Compound	Symmetry	Method	Result
BaAgScTe3	Cmcm	r²SCAN+rVV10	mean Bader charge (Ag) 0.00 e; mean Bader charge (Ba) 1.40 e; mean Bader charge (Sc) 1.72 e; mean Bader charge (Te) -1.04 e
Ni3PtSi4	Pmm2	r2SCAN	mean Bader charge (Ni) -0.36 e; mean Bader charge (Pt) -1.43 e; mean Bader charge (Si) 0.63 e
double perovskite Sr2MgOsO6	-	r2SCAN	mean Bader charge (Sr) 1.64 e; mean Bader charge (Mg) 1.77 e; mean Bader charge (Os) 2.54 e; mean Bader charge (O) -1.26 e
Rb2PaUTe4	P2/m	r²SCAN+rVV10	mean Bader charge (Rb) 0.77 e; mean Bader charge (Pa) 1.77 e; mean Bader charge (U) 1.66 e; mean Bader charge (Te) -1.24 e
Sr3HgIn	Cmcm	r2SCAN	mean Bader charge (Sr) 1.15 e; mean Bader charge (Hg) -1.58 e; mean Bader charge (In) -1.87 e
YScNi2	P4/mmm	r2SCAN	mean Bader charge (Y) 1.47 e; mean Bader charge (Sc) 1.48 e; mean Bader charge (Ni) -1.48 e
CePaMoO6	P-31c	r²SCAN+U	mean Bader charge (Ce) 2.46 e; mean Bader charge (Pa) 2.92 e; mean Bader charge (Mo) 2.02 e; mean Bader charge (O) -1.23 e
LaYGe2	Amm2	r2SCAN	mean Bader charge (La) 1.27 e; mean Bader charge (Y) 1.53 e; mean Bader charge (Ge) -1.40 e
Ba2IBrF2	P4mm	r²SCAN+rVV10	mean Bader charge (Ba) 1.63 e; mean Bader charge (I) -0.74 e; mean Bader charge (Br) -0.79 e; mean Bader charge (F) -0.86 e
Ca3TeSe2	P-3m1	r²SCAN+rVV10	mean Bader charge (Ca) 1.49 e; mean Bader charge (Te) -1.45 e; mean Bader charge (Se) -1.51 e
Ca3Si8P14	P21/c	r2SCAN	mean Bader charge (Ca) 1.50 e; mean Bader charge (Si) 1.82 e; mean Bader charge (P) -1.36 e
KRh2SbP	I4mm	r2SCAN	mean Bader charge (K) 0.79 e; mean Bader charge (Rh) -0.30 e; mean Bader charge (Sb) 0.06 e; mean Bader charge (P) -0.25 e
Ti2CrPt2CuAl2	P-4m2	r2SCAN	mean Bader charge (Ti) 1.43 e; mean Bader charge (Cr) -0.19 e; mean Bader charge (Pt) -2.77 e; mean Bader charge (Cu) -0.62 e; mean Bader charge (Al) 1.75 e
Ag2BO2F	Cmcm	r2SCAN	mean Bader charge (Ag) 0.64 e; mean Bader charge (B) 2.44 e; mean Bader charge (O) -1.42 e; mean Bader charge (F) -0.87 e
BaZnOSe	P3m1	r2SCAN	mean Bader charge (Ba) 1.52 e; mean Bader charge (Zn) 0.92 e; mean Bader charge (O) -1.38 e; mean Bader charge (Se) -1.06 e
Cs2BaPbBr6	P21/c	r²SCAN+rVV10	mean Bader charge (Cs) 0.85 e; mean Bader charge (Ba) 1.55 e; mean Bader charge (Pb) 1.22 e; mean Bader charge (Br) -0.75 e